compound & symmetry & case & functional & remark & result \\
\hline
Ti₃SeS₂ & Cm & - & RPBE & - & calculated band-gap energy 0.0 eV \\
Sc2GaN3 & - & (10-10) film, about 8 Å thick ({211} on the underlying cubic axes), with Y for the outermost Sc & DFT-PBEsol & - & average nearest-neighbor distance 2.021 Å; thickness excluding van der Waals radii 7.766 Å; nearest-neighbor distance between a substituted site and the rest of the film 2.195 Å \\
CuAlNCl & P3m1 & - & DFT-PBE & - & bulk modulus B0 108 GPa \\
Sr₃P₄ & Fdd2 & (010)-oriented surface, 4.3 Å film & PBE0@PBE & - & calculated band-gap energy 2.7 eV \\
zinc-blende cadmium selenide & - & In on the Cd site, 1 in 16 & PET-OMat-S (machine-learned potential) & - & energy of substitution 0.3 eV \\
AgLiCl₂ & R3̄m & (101̄0)-oriented surface, 7.5 Å film & DFT (LDA) & - & EA 4.5 eV \\
Si & Ia-3 & neutral H interstitial, 32-atom cell, from the pure elements & DFT-PBE & - & E_form 0.7 eV \\
fluorite-type lutetium dihydride & - & neutral H monovacancy, 24-atom cell, Lu-rich & vdW-DF-C09 & doubtful: it includes the strain energy of another functional's geometry & E_form 0.3 eV \\
GeSi3 & R3m & (11-20) surface, 9.7 Å film, hydrogen-capped & HSE06@PBE & - & calculated lowest direct band-gap energy E_dir 1.652 eV \\
NbMo₃C₂N₂ & P3m1 & under +1.2% of biaxial strain in the (0001) plane & DFT-PBE & - & lattice parameter along the a axis 2.945 Å; length of lattice vector c 11.40 Å \\
Li2PbGeS4 & I-42m & (100) surface, 16.2 Å film & LAK & - & ionization energy 6.6 eV \\
TiMo₅ & P2/m & (100)-oriented surface, 5.5 Å film & WC & - & DOS near EF (about ±0.2 eV) 1.224 states/eV per atom \\